Computed values

monoclinic AsSeCl (space group C2/m), Cl(Se)^0 defect, 36-atom cell, from the pure elements by optB88-vdW (remark: doubtful: it includes the strain energy of another functional's geometry) => energy of formation 0.26 eV
Sr2RuGaN (space group P4/mmm), neutral Sr vacancy, 30-atom cell, from the pure elements by r2SCAN+SOC => energy of formation 0.89 eV